Calculated properties

K2ZrV2O8 (space group P-3, no. 147) by r2SCAN+SOC → spin splitting ΔE_VB 0.00 meV, spin-splitting coefficient α_VB 0.00 eV Å, spin-splitting energy ΔE (CB) 0.00 meV, spin-splitting coefficient α for conduction electrons 0.00 eV Å
Cs3AuF6 (space group P4/mnc, no. 128) by r2SCAN+SOC → spin splitting ΔE_VB 0.00 meV, spin-splitting coefficient α_VB 0.00 eV Å, spin-splitting energy ΔE (CB) 0.00 meV, spin-splitting coefficient α for conduction electrons 0.00 eV Å
C9H10N2 (space group P21, no. 4) by r2SCAN+SOC → spin splitting ΔE_VB 0.00 meV, spin-splitting energy ΔE (CB) 0.00 meV
ordered In0.25Al0.75Te (space group P63mc, no. 186) by r2SCAN+SOC → spin splitting ΔE_VB 11 meV, spin-splitting coefficient α_VB 0.24 eV Å, spin-splitting energy ΔE (CB) 5 meV, spin-splitting coefficient α for conduction electrons 0.40 eV Å
C12H10Cu3I3N6 (space group P-1) by r2SCAN+SOC → spin splitting ΔE_VB 0.00 meV, spin-splitting coefficient α_VB 0.00 eV Å, spin-splitting energy ΔE (CB) 0.00 meV, spin-splitting coefficient α for conduction electrons 0.00 eV Å
GaSbO4 (gallium antimonate) (space group P21/c, no. 14) by r2SCAN+SOC → spin splitting ΔE_VB 0.00 meV, spin-splitting coefficient α_VB 0.00 eV Å, spin-splitting energy ΔE (CB) 0.00 meV, spin-splitting coefficient α for conduction electrons 0.00 eV Å
BaGa2O(BO3)2 (space group R32) by r2SCAN+SOC → spin splitting ΔE_VB 6 meV, spin-splitting energy ΔE (CB) 0.00 meV
RbGeCl3 (rubidium germanium trichloride) (space group P21/m, no. 11) by r2SCAN+SOC → spin splitting ΔE_VB 0.00 meV, spin-splitting coefficient α_VB 0.00 eV Å, spin-splitting energy ΔE (CB) 0.00 meV, spin-splitting coefficient α for conduction electrons 0.00 eV Å